DFT results

[r2SCAN+rVV10] isolated NH3 molecule on unsupported graphene with a V6 pore (one hexagon removed) lined by 6 O atoms in place of C, at the transition state for passing through: centre-of-mass height above the mid-plane of the sheet = 0.08 angstrom, lateral center-of-mass offset from the defect center = 0.00 angstrom, acute angle between the line from the molecule's N to the mean of its H and the sheet's normal = 1 degrees, charge carried by the molecule according to Bader partitioning = -0.01 e, minimum H(molecule)–O(membrane) separation = 1.94 angstrom, longest N-H bond length in the molecule = 1.007 Å